Computed values

r²SCAN+D3(BJ) gives trigonal HfPbSe3Te (space group No. 156) ((0001) in-plane biaxial strain of +1.6%) a mean density of states in a window of roughly ±0.2 eV centred on EF of 0.166 states/eV per atom, a strain energy per atom of 4.545 meV atom⁻¹ and an average in-plane normal stress (+ tensile, − compressive) of 1.612 GPa.